Calculated properties

According to PBE0, MgCd3Zn2O6 (P3m1) has a theoretical largest eigenvalue gap in the neighborhood of the Fermi level of 1.647 eV and a theoretical energy separation between the highest filled and lowest empty states of 1.647 eV. According to PBE+D3(BJ), a (001)-oriented surface of tetragonal Na2CdSnS4 (I-42m) (16.4 Å film) has an ionization potential (IP) of 6.2 eV.